Computed values

gas-phase ligand transfer Pt(CH<sub>3</sub>)<sub>2</sub>(1,5-cod) + SiCl<sub>4</sub> → Pt(CH<sub>3</sub>)(1,5-cod)Cl + SiCl<sub>3</sub>CH<sub>3</sub>, cod: 1,5-cyclooctadiene
functional: PW6B95-D3(BJ)//ωB97X-D3(BJ)
remark: not checked against measurements
reaction enthalpy ΔH<sub>r</sub> (298 K): -54.6 kJ mol⁻¹

rock salt Al0.75Sc0.25N with Zn on 2.08% of the cation sites and Zr on 2.08% of the cation sites, stress-free, one quasi-random Al34Sc12ZrZnN48 cell
functional: LDA
remark: the same calculation in r2SCAN+rVV10 missed its lab check
relative energy with respect to the wurtzite phase: 63.3 meV per formula unit

amorphous gallium-zinc oxide (5:1 Ga:Zn), Ga atom (bonded to 4 O; 2.41 Å from the defect) at interstitial H (charge +1; as a hydroxyl; nearest metals Ga at 2.4 Å, Ga at 2.5 Å, Ga at 2.9 Å, Ga at 3.1 Å and Zn at 3.3 Å)
functional: LAK on r2SCAN geometries
remark: such values missed their lab check; a learned potential made the glass
nuclear quadrupole coupling constant C_Q of ⁷¹Ga: -20.9 MHz

diamond cubic silicon in Fd-3m, S–Te defect pair (S<sub>Si</sub>–Te<sub>Si</sub>), most stable configuration of each charge state
functional: r2SCAN
(+/0) thermodynamic transition level above the valence band edge: 0.73 eV
pressure coefficient of the (+1/0) transition level relative to the valence band maximum: -12 meV/GPa
∂(E<sub>CBM</sub> − ε(+1/0))/∂P: -6 meV/GPa